First-principles data

- NiCO$_{5}$ [#1], spins parallel: rVV10 atomic volume 11.1 Å³/atom
- Cr$_{4}$AlN$_{3}$ [#194]: MACE-MPA-0 (machine-learned potential) K$_{0}$ 153 GPa
- NiIr2Si2 [P-3m1], on the lattice of RuIr2Si2: HSE06 computed band gap 0.00 eV
- VS$_{2}$ [#136], +3.38% shear strain between [001] and [110]: PBEsol DOS within ~0.2 eV of E$_{F}$ 0.812 states/eV per atom, strain-induced change in total energy 4.089 meV per atom, shear stress σ$_{s}$ 2.378 GPa
- Hf$_{3}$PdCu$_{2}$Zn$_{3}$ [#189]: r²SCAN (remark: doubtful: it relaxed to a cell whose proportions differ from the given one's by over 8%) formation energy per atom -0.34 eV/atom
- LuV$_{2}$ [#191], on the lattice of UV2: MS-PBEl computed band gap 0.00 eV
- CaAl$_{2}$SiO$_{6}$ [#9]: r²SCAN conduction-band effective mass 0.44 m_0
- AuPd$_{2}$Sn$_{2}$ [#51]: r²SCAN formation energy per atom -0.38 eV/atom
- Rh$_{5}$Ag$_{3}$ [#25]: r²SCAN ρ$_{calc}$ 11.56 g/cc, average nearest-neighbor distance 2.679 Å, lattice constant a 2.736 Å, unit-cell parameter b 9.013 Å, c lattice constant 4.880 Å, average Rh-site bond length (12 nearest neighbors) 2.765 Å
- URh₂Ge₂ [P4/nmm]: HSE06 (remark: not the ground state; doubtful: it includes the strain energy of another functional's geometry) formation energy per atom -0.97 eV/atom
- AgHg$_{2}$InSe$_{4}$ [#1]: r²SCAN formation energy per atom -0.38 eV/atom
- RaO [#186]: HSE06 K$_{0}$ 36 GPa